Simulation summary

Task: estimate the r²SCAN+rVV10 result for the reaction O-H* + Mo(PhEt)2 → O-Mo(PhEt)(PhEt·H)* (Mo(PhEt)2 = bis(ethylbenzene)molybdenum) on dehydrated amorphous SiO2 with 1.4 free OH groups per nm² and strained, exposed Si atoms (surface cell area 1.45 nm²) (remark: one patch of a glass that a learned potential made; the slab has a lower form).
Answer: length of the new H-C bond in the product 1.09 Å and length of the new Mo-O bond in the product 2.08 Å

Q: What does r²SCAN+rVV10 give for the reaction Ru(chd)(CO)2* + H2 → RuH(CO)2(chd·H)* (and then RuC8H10O2 leaves to the gas) on amorphous HfO2 at an OH density of 6.7 per nm² with adsorbed Ru(chd)(CO)2*, formed by loss of CO from Ru(chd)(CO)3 (surface cell area 1.19 nm²) (remark: one patch of a glass that a learned potential made)?
A: The length of the new H-C bond in the product is 1.17 Å and the length of the new Ru-H bond in the product is 1.62 Å.

Task: estimate the r²SCAN+rVV10 result for the reaction O-H* + Mo(PhEt)2 → O-Mo(PhEt)(PhEt·H)* (Mo(PhEt)2 = bis(ethylbenzene)molybdenum) on 4H-SiC(0001), with one OH on each top Si atom (0.98 nm² cell) (remark: on the hexagonally stacked one of this polytype's two terraces; the path runs on past a lower product).
Answer: length of the new H-C bond in the product 1.17 Å and Mo-O distance in the product between the atoms that were meant to bond 2.58 Å

Task: estimate the r²SCAN+rVV10 result for the reaction N-H* + Ru(C6H6)(chd) → N-Ru(chd)(C6H6·H)* (Ru(C6H6)(chd) = (benzene)(1,3-cyclohexadiene)ruthenium) on β-Si3N4(0001) with surface group densities of 6.0 nm⁻² (OH) and 6.0 nm⁻² (NH) (surface cell area 1.50 nm²) (remark: other bonds change too; the path runs on past a lower product; the slab has a lower form).
Answer: length of the new H-C bond in the product 1.10 Å and length of the new Ru-N bond in the product 2.33 Å

Task: estimate the r²SCAN+rVV10 result for the reaction O-H* + Ru(tmm)(CO)3 → O-Ru(CO)3(tmm·H)* (Ru(tmm)(CO)3 = tricarbonyl(trimethylenemethane)ruthenium) on OH/H-terminated Si(100)-(2×1) (one of each per dimer, all OH on the same side of the dimer row) (surface cell area 1.18 nm²).
Answer: length of the new H-C bond in the product 1.09 Å and length of the new Ru-O bond in the product 2.08 Å